Formula  Space group  Case  Theory  Density of states within about 0.2 eV of the Fermi level [states/eV per atom]
SrNbO3  Pnma  (001) face, film 8.5 angstroms in thickness  r2SCAN+D3(BJ)-ATM  0.405
Ti5Pd3  P4/mmm  (110) surface, 10.2 Å film  N12  1.203